DFT results

Within DFT-PBE, the 2H-BaMnO3 (11-20) surface (space group No. 194) (8.6 Å film) (remark: not the ground state) is found to have an electron work function of 4.53 eV.

A neutral O-site vacancy (V_O) in romarchite (SnO) (32-atom cell) was studied in PBE+D3(BJ), where its average outward displacement of the defect's nearest neighbors equals -0.044 Å and its largest host-atom relaxation distance equals 0.046 Å.

the alpha-HGaO2 (0 1 0) surface (7.4 Å film) was studied in DFT-PBE (remark: doubtful: it includes the strain energy of another functional's geometry), where its surface energy per unit area equals 1.33 J m-2.

the Pd2PtCo3O6 (1 0 0) surface (space group No. 12) (9.8 Å film) was studied in DFT-PBE (remark: doubtful: it includes the strain energy of another functional's geometry), where its surface energy per unit area equals 1.59 J m-2.

The (100) surface of ThCr2Si2-type BaPd2As2 (space group I4/mmm) (8.9 Å film) was studied in DFT (LDA), where its electron work function equals 3.66 eV.

Ti7C2N5 (space group No. 12) was studied in PET-OMat-S (machine-learned potential), where its enthalpy of formation equals -1.55 eV atom⁻¹.

Within DFT-HSE06, Pb4SnSe5 (space group I4/mmm) (remark: doubtful: the step to a band edge, which was taken from another method's bands, may not hold here) is found to have a computed minimum direct band gap of 0.216 eV.

The (001) surface of rock-salt ScC (space group Fm-3m) (13.9 Å film) was studied in DFT-PBEsol, where its density of states N(E) averaged over approximately EF ± 0.2 eV equals 0.754 states/eV per atom.

Within revPBE+D3(BJ), the LiAgF2 (10-10) surface (space group No. 166) (3.4 Å film) (remark: doubtful: it includes the strain energy of another functional's geometry) is found to have a surface energy per unit area of 1.14 J m-2.

ScInAlGaO6 (space group No. 146) was studied in DFT-PBE, where its average volume per atom equals 10.8 Å^3/atom.

Within DFT-PBEsol, the wurtzite CdSe (11-20) surface (8.6 Å film) is found to have an E_vac − E_VBM of 5.83 eV. Experimentally, CdSe (P63mc) has an ionisation energy of 6.65 eV.

Neutral antisite Sb on the Li sublattice (Sb_Li) (next to 3 In, 6 Li, 4 Na and 1 Sb) in Na2Li4InSb (space group No. 166) (32-atom cell, from the pure elements) was studied in AM05 (remark: doubtful: it includes the strain energy of another functional's geometry), where its E_form equals -0.25 eV.

Within DFT-PBEsol, the ordered Mg0.8Cd0.2S (1 0 0) surface (space group No. 119) (6.0 Å film) is found to have a mean NN distance of 2.403 Å, a separation of the film's two opposite outermost atomic planes of 4.401 Å and a shortest interatomic distance d_min of 2.365 Å.

LiCuZr4Sb6 (space group No. 121) was studied in DFT-PBE, where its density of states N(E) averaged over approximately EF ± 0.4 eV equals 0.554 states/eV per atom.

A 2D sheet of BiSbTa2Se8 was studied in DFT-r2SCAN, where its electron work function equals 5.63 eV.

A neutral Y-site vacancy (V_Y) in Li3YBi2 (space group No. 164) (36-atom cell) was studied in SCAN (remark: doubtful), where its density of states N(E) averaged over approximately EF ± 0.4 eV equals 0.248 states/eV per atom.